HSE run on FrH2AsO4 [Fdd2, orthorhombic] finished: calculated energy gap = 5.79 eV
HSE run on copper indium sulfide Cu3InS4 [I-42m, tetragonal] finished: calculated energy gap = 0.00 eV
HSE run on Mg2HfRh4Sn intermetallic [P4/mmm, tetragonal] finished: calculated energy gap = 0.00 eV
HSE run on thallium ruthenium vanadium oxide TlRuV2O8 [C2/m, monoclinic] finished: calculated energy gap = 1.92 eV
r²SCAN run on Au8In3 [C2/m] finished: calculated energy gap = 0.00 eV
r²SCAN run on La4MgPd [F-43m] finished: calculated energy gap = 0.00 eV
HSE run on calcium magnesium palladium germanide CaMgPd2Ge2 [P-3m1, trigonal] finished: calculated energy gap = 0.00 eV
r2SCAN+rVV10 run on C8H12N2S4 [P21/c] finished: calculated energy gap = 3.92 eV
HSE run on strontium metatantalate [P-31m, trigonal] finished: calculated energy gap = 6.06 eV [measured: SrTa2O6 (phase not stated): band gap = 4.4 eV (powder)]
HSE run on RbKZn2Sb2 [P-3m1] finished: calculated energy gap = 1.34 eV
GW (G0W0 from HSE06) run on 1T-titanium disulfide finished: calculated energy gap = 0.77 eV [measured: optical gap = 0.7 eV (C6 (CdI2 type), 298 K, near-stoichiometric, slightly Ti-rich)]
r²SCAN run on Sr2In intermetallic [Cmcm, orthorhombic] finished: calculated energy gap = 0.00 eV
HSE run on potassium bismuth titanium telluride K3Bi2TiTe6 [C2/m, monoclinic] finished: calculated energy gap = 1.58 eV
r²SCAN run on ScAu4In intermetallic [C2/m, monoclinic] finished: calculated energy gap = 0.00 eV
HSE run on (NH3OH)Cl [P21/c] finished: calculated energy gap = 7.13 eV
r²SCAN run on Gd2ReO5 [P4/n] finished: calculated energy gap = 1.16 eV